| Formula | Space group | Functional | Θ_D (elastic) [K] |
|---|---|---|---|
| orthorhombic LiTlO | Pmmn | HSE06 | 163.2 |
| orthorhombic Ga5PAs3Sb | Imm2 | PET-OMAD-S (machine-learned potential) | 305.0 |
| cubic Ba2UNiO6 | Fm-3m | r²SCAN | 377.1 |
| hexagonal ZnWN2 | P63/mmc | r²SCAN | 510.4 |